Computed values

compound & system & theory & remark & result \\
\hline
α-cristobalite SiO2(101) with 4.9 single silanols per nm² & reaction O-MoCl4* + MeOH → O-MoCl3(OMe)* + HCl (co-reactant's ligand exchange; following O-H* + MoCl5 → O-MoCl4* + HCl; the grafted Mo is bonded to one O of the surface), 1.63 nm² cell & RPBE//r²SCAN+rVV10 & r2SCAN+rVV10 missed its lab check on barriers; the saddle may be that of another motion & energy barrier measured from the adsorbed state 0.67 eV; ΔE$_{TS}$ with reactants at infinite separation as reference 0.48 eV; E$_a$,rev (from adsorbed products) 0.17 eV; overall reaction barrier, maximum energy rise from any state to a subsequent state, including product desorption 0.67 eV \\
clean AlN (10$\bar{1}$0) & reaction SiH4(g) → SiH3* + H* (dissociative adsorption; SiH3 goes to the N atom and H to the Al atom) at two bonded surface atoms (bare Al and bare N), surface supercell of 1.23 nm² & HSE06-D3(BJ)//r²SCAN+rVV10 & r2SCAN+rVV10 missed its lab check on barriers & energy barrier measured from the adsorbed state -0.01 eV; ΔE$_{TS}$ with reactants at infinite separation as reference -0.68 eV; activation energy for the back reaction 2.09 eV \\